Task: estimate the MS2 result for TiPdSi2(010) surface in #26 (thickness t = 9.5 Å).
Answer: vacuum work function 4.73 eV

Q: What does DFT-PBE give for the (001) surface of TiMoSi4 in P2/c (11.8 Å film)?
A: The vacuum work function is 4.75 eV.

Task: estimate the DFT-PBE result for MgNiO2(11-20) surface in #166 (thickness t = 6.0 Å).
Answer: vacuum work function 3.77 eV

Q: What does DFT (LDA) give for B2NP(11-20) surface in #160 (thickness t = 10.1 Å)?
A: The vacuum work function is 5.01 eV.

Q: What does DFT-PBEsol give for CuSn4(110) surface in #68 (thickness t = 5.6 Å)?
A: The vacuum work function is 4.25 eV.

Q: What does DFT-PBEsol give for the (0001) surface of Nb2WMo2 in R-3m (9.2 Å film)?
A: The vacuum work function is 4.00 eV.

Q: What does DFT (LDA) give for NiAs-type manganese telluride(10-10) surface (thickness t = 3.7 Å) (remark: not the ground state)?
A: The vacuum work function is 4.75 eV.
In the lab, MnTe (P63/mmc) shows a work function of 5.14 eV (film, UPS).

Task: estimate the DFT-PBEsol result for the (0001) surface of alpha-Ti in P63/mmc (4.6 Å film).
Answer: vacuum work function 4.33 eV
In the lab, it shows a work function of 4.45 eV (hcp, (0001) face).

Task: estimate the PW91 result for delafossite PtCoO2(11-20) surface (thickness t = 4.2 Å).
Answer: vacuum work function 4.59 eV

Task: estimate the PBE+D3(BJ) result for a 2D sheet of VMn3O8 in #166 (1 layer thick).
Answer: vacuum work function 6.59 eV

Task: estimate the DFT-PBEsol result for the (010) surface of Ge5C3 in Cm (8.4 Å film).
Answer: vacuum work function 4.39 eV

Task: estimate the DFT-PBEsol result for the (100) surface of epsilon-Ti2N in P42/mnm (12.3 Å film).
Answer: vacuum work function 3.33 eV

Q: What does DFT-PBEsol give for orthorhombic indium monosulfide(010) surface (thickness t = 21.4 Å)?
A: The vacuum work function is 4.37 eV.

Task: estimate the DFT-PBE result for LiPdGa2(110) surface in #225 (thickness t = 6.6 Å).
Answer: vacuum work function 4.11 eV

Task: estimate the DFT-PBEsol result for NbRu2Al(110) surface in #225 (thickness t = 8.7 Å).
Answer: vacuum work function 4.58 eV

Task: estimate the DFT-r2SCAN result for a 2D sheet of WSTe in #186 (3 monolayers) (remark: doubtful).
Answer: vacuum work function 3.08 eV

Task: estimate the DFT-r2SCAN result for a (100) film of Cu3Sb (about 9 Å thick, with Li for the outermost Cu).
Answer: vacuum work function 3.63 eV

Task: estimate the DFT-PBEsol result for TiTaSi2(100) surface in #71 (thickness t = 3.5 Å).
Answer: vacuum work function 3.73 eV

Task: estimate the DFT-r2SCAN result for TaMoC2(11-20) surface in #187 (thickness t = 4.4 Å).
Answer: vacuum work function 4.23 eV

Task: estimate the DFT-PBE result for a (0001)-cut slab of In (indium) (t ≈ 14 Å, outermost In atoms replaced with Cu).
Answer: vacuum work function 4.08 eV

Q: What does revPBE give for a sheet of B4C2TeSe (remark: doubtful)?
A: The vacuum work function is 2.65 eV.

Q: What does DFT-PBE give for a 2D sheet of Hf3TaSSe7 in #8 (2 monolayers)?
A: The vacuum work function is 4.99 eV.

Task: estimate the DFT-PBEsol result for the (001) surface of FeB-type TiSi in Pnma (7.4 Å film).
Answer: vacuum work function 4.12 eV

Task: estimate the DFT (LDA) result for MgAl(10-10) surface in #166 (thickness t = 5.3 Å).
Answer: vacuum work function 3.74 eV

Q: What does vdW-DF-cx give for V2MnCo(110) surface in #123 (thickness t = 6.1 Å)?
A: The vacuum work function is 4.40 eV.

Task: estimate the DFT-PBEsol result for the (100) surface of InBi in P4/nmm (9.7 Å film).
Answer: vacuum work function 4.05 eV

Q: What does DFT-PBEsol give for PdNiBi2(11-20) surface in #164 (thickness t = 4.2 Å)?
A: The vacuum work function is 3.87 eV.

Q: What does DFT-PBE give for the (100) surface of vanadium dioxide(R) (thickness t = 6.9 Å)?
A: The vacuum work function is 5.75 eV.
Experiment gives VO2 (P21/c) a work function of 4.81 eV.

Q: What does DFT-PBE give for a (100)-cut slab of Pd2Au3 (t_film ≈ 8 Å, surface ∥ parent {211}_cubic, outermost Pd → Co)?
A: The vacuum work function is 4.62 eV.

Task: estimate the DFT-PBEsol result for the (11-20) surface of 1H-CaAlSi in P-6m2 (16.8 Å film).
Answer: vacuum work function 4.16 eV

Task: estimate the DFT-PBEsol result for the (11-20) surface of Pd2AuSn2 in P3m1 (8.9 Å film).
Answer: vacuum work function 4.63 eV

Task: estimate the PBE+D3(BJ) result for a sheet of WSSe in P3m1 (4 layers) (remark: doubtful).
Answer: vacuum work function 3.27 eV